Task: estimate the r2SCAN result for Ni4Mn12TaTi3Zr4 in R3.
Answer: mass per unit volume 7.35 g/cm³, energy relative to competing phases 54 meV atom⁻¹, crystal binding energy relative to isolated atoms 4.44 eV per atom and total density of states (TDOS) at EF 0.79 per eV per atom

Task: estimate the r²SCAN+rVV10 result for La2NiSnS6 in C2/m.
Answer: heat of formation -1.42 eV per atom